LAK ΔSCF on r2SCAN geometries run on amorphous In-Ga oxide (In:Ga = 1:5), O atom (neighbours Ga at 1.88 Å (which has 5 O), Ga at 1.90 Å (5 O), Ga at 1.97 Å (4 O); 2.43 Å from the defect) at interstitial H (charge -1; as H on metal; nearest metals Ga at 1.6 Å, Ga at 1.7 Å, Ga at 2.7 Å, Ga at 3.1 Å and Ga at 3.1 Å) (remark: not checked against measurements; a learned potential made the glass; usually not the lowest form at this charge; without the cell's charged background, about 0.2 eV higher per unit of positive charge) finished: core-level O 1s binding-energy shift (relative to its element's mean in the defect-free film) = -0.01 eV
transition-state theory on r2SCAN+rVV10 run on system of one P atom and a single unsupported 1H-WS2 sheet without defects (remark: not checked against measurements; the atom probably desorbs more easily than it passes; rough, by a factor of ten or more; no tunnelling) finished: log10 of the rate of crossing the barrier through the sheet in s⁻¹ (from where it lands, 25 °C) = -55.9, log10 of the prefactor for crossing the barrier through the sheet in s⁻¹ (from where it lands, 25 °C) = 11.2, log10 of the rate of crossing the barrier through the sheet in s⁻¹ (from where it lands, 400 °C) = -18.3, log10 of the prefactor for crossing the barrier through the sheet in s⁻¹ (from where it lands, 400 °C) = 11.4
r2SCAN+rVV10 run on 2-atom Nb cluster on hydroxylated α-Al2O3(0001), with 15.3 bridging OH per nm² (remark: this method missed its lab check; reactions weren't searched for, so a lower one may exist) finished: energy of a form that breaks surface bonds, relative to the lowest intact form = -1.69 eV
RPBE//r2SCAN+rVV10 run on β-Si3N4(0001) (NH2: 6.0 nm⁻², NH: 6.0 nm⁻²), etch step (*N)Si(OH)3 + H2O(g) → *NH + Si(OH)4(g) (H2O breaking the last Si-N back bond, with a neighbouring group of the surface as the proton's relay; once the site has reacted with 2 H2O), 1.50 nm² cell (remark: not checked against measurements) finished: adsorption energy before reaction (negative if bound) = -0.27 eV, reaction energy (from the separated reactants to the separated products) = -0.89 eV, reaction energy (from the separated reactants to the adsorbed products, before desorption) = -1.06 eV, desorption energy of the gaseous product = 0.17 eV
GGA-PBEsol run on Gd-substituted Pbca ZrO2 (antipolar orthorhombic), Gd/(all cations) = 12.5%, compensating O vacancy site fraction = 3.12%, clamped to the polar phase's (111) plane at 0% biaxial strain, in its own lowest orientation, one quasi-random Zr28Gd4O62 cell (remark: not checked against measurements) finished: shortest edge of the pseudocubic cell = 5.084 Å, middle edge of the pseudocubic cell = 5.150 Å, longest edge of the pseudocubic cell = 5.251 Å
rev-vdW-DF2 run on clean Cu(111), band of the C-C stretch of CH bonded to two C and Cu (mixed with the C-C stretch of CH bonded to two C; the lower in wavenumber of 2 such; one mode per cell) at the reacting site after the step RuCp2 → Ru(C5H5)* + C5H5*, 0.9 nm² cell (remark: not checked against measurements; the product may have lower forms) finished: infrared intensity (per cell, field normal to the surface) = 0.0 km/mol
LAK on r2SCAN geometries run on amorphous In-Ga-Zn oxide (In:Ga:Zn = 2:3:1), O atom (bonded to 1 In and 2 Ga; 3.91 Å from the defect) at interstitial H (charge +1; as a hydroxyl; nearest metals Zn at 2.3 Å, Ga at 2.6 Å, In at 2.6 Å, In at 2.7 Å and Ga at 2.9 Å) (remark: such values missed their lab check; a learned potential made the glass) finished: quadrupole coupling C_Q of ¹⁷O = 5.52 MHz
PBEsol on r2SCAN geometries run on hexagonal molybdenum phosphide (P-6m2), magnesium diffusion via vacancies, on Mo's site, paired with a vacancy of Mo (remark: not checked against measurements; a structure wasn't relaxed in its final electronic state) finished: solute-vacancy binding energy (positive if they attract) = 0.18 eV
r2SCAN+rVV10 run on fully dehydroxylated α-quartz SiO2(0001) (siloxane-terminated), gain peak (mostly the symmetric C-H stretch of CH3 bonded to N) in the infrared difference spectrum (after less before, reacting groups only, field normal to the surface, 20 cm-1 line width) of the step SiMe3(NMe2) → SiMe3* + NMe2*, 1.4 nm² cell (remark: such values missed their lab check in r2SCAN+rVV10; the product may have lower forms) finished: harmonic wavenumber = 2981 cm-1
r2SCAN + dilute-defect thermodynamics run on orthorhombic Al6Re (Cmcm), 0.2 at.% excess Re (remark: this method missed its lab check on diffusion in compounds; a lower path may exist; may not be converged with the cell's size) finished: effective activation energy at 300 °C of diffusion by the Re vacancy, formation plus migration (along c) = 7.08 eV
ωB97M-V/C-PCM//B3LYP-D4 run on hydrolysis of Si-O in Si(OH)3-OH by water with H3PO4 assisting, in aqueous solution, 3 further explicit waters, etchant at 1 mol/L, associative path (remark: this method missed its lab check) finished: Gibbs energy of the reactant complex relative to the separated reactants (25 °C) = 15.2 kJ/mol
HSE run on cubic carbon (Fd-3m), tungsten at a substitutional site (W_C), net spin 1 μB at charge +1 and 2 μB at charge 0 finished: mass-weighted displacement ΔQ between the charge states (+1/0) = 0.34 amu^½ Å, largest displacement of an atom between the charge states (+1/0) = 0.03 Å
HSE run on fluorite ceria, potassium incorporated on the cerium sublattice (K_Ce), with the pure elements as reservoirs (remark: a hybrid suits this metal reservoir poorly; not checked against measurements) finished: formation energy with Fermi level in mid gap = 10.94 eV, most stable charge with Fermi level in mid gap = -3 e, formation energy with Fermi level at valence band top (charge +1) = 10.60 eV, formation energy with Fermi level at valence band top (charge -1) = 13.39 eV, formation energy with Fermi level at valence band top (charge -3) = 16.38 eV
RPBE + defect scattering theory run on orthorhombic zirconium disilicide (Cmcm), Cl on Si's site near Si on Zr's site (remark: not checked against measurements; less reliable, as a host atom has left its site; another form has nearly the same energy) finished: residual resistivity in the dilute limit (averaged over directions) = 107 μΩ cm per at.%
HSE06 on r2SCAN geometries run on amorphous-phase Ga2O3, O atom (bonded to 3 Ga; 3.36 Å from the defect) at an O vacancy (charge +2; the missing O was bonded to 3 Ga; nearest metals Ga at 1.6 Å, Ga at 2.0 Å, Ga at 2.1 Å, Ga at 3.6 Å and Ga at 3.6 Å) (remark: such values missed their lab check; a learned potential made the glass; includes a lasting rearrangement of the glass) finished: quadrupole coupling C_Q of ¹⁷O = 6.82 MHz
LAK on r2SCAN geometries run on amorphous InGaZnO4, Zn atom (bonded to 4 O; 3.90 Å from the defect) at interstitial H (charge +1; as a hydroxyl; nearest metals Zn at 2.6 Å, In at 2.6 Å, Ga at 2.6 Å, In at 2.7 Å and Zn at 2.8 Å) (remark: such values missed their lab check; a learned potential made the glass; includes a lasting rearrangement of the glass; the sign means little, as η is near 1) finished: quadrupole coupling C_Q of ⁶⁷Zn = 25.6 MHz